crystal	functional	incompressibility [GPa]
C14 HfFe2	DFT-r2SCAN	150